bare monoclinic HfO2(-111), surface O atom (bonded to 2 Hf, and to Ga of the adsorbate; level with the adsorbate-free surface's top heavy atom) beside the adsorbed product of the step GaEt3 → GaEt2* + Et*, coverage 0.76 per nm² / PBEsol ΔSCF on r2SCAN+rVV10 geometries (remark: its lab check passed, but had no case like this; the product may have lower forms) / core-level O 1s binding energy (from the vacuum level of the adsorbate-free surface, calibrated to one measured line) 535.03 eV / core-level O 1s binding-energy shift (relative to the substrate's own line) -0.62 eV
clean Ir(111), band of the Ir-C stretch of CH3 bonded to Ir (one mode per cell) at the reacting site before the step Me* + H* → CH4 (earlier: CH4 dissociates at a bond to H), supercell cross-section 1.0 nm² / r2SCAN+rVV10 (remark: such values missed their lab check in r2SCAN+rVV10) / harmonic wavenumber 512 cm-1 / harmonic wavenumber with D in place of H 474 cm-1
vanadium nitride (P6̄m2), Fᵢ defect, at 1 bar F₂, assuming no compound formation / RPBE on rescaled r2SCAN geometries (remark: not checked against measurements) / log10 of the solubility in F atoms per host atom (100 °C) -39.9 / log10 of the solubility in F atoms per host atom (400 °C) -24.5 / log10 of the solubility in F atoms per host atom (800 °C) -17.3
gas-phase dissociative ionization e⁻ + LaCl3(SMe2) → LaCl3 + Me2S⁺ + 2 e⁻ / CCSD(T)//ωB97X-D3(BJ) (remark: not checked against measurements) / thermochemical threshold energy at 0 K 9.73 eV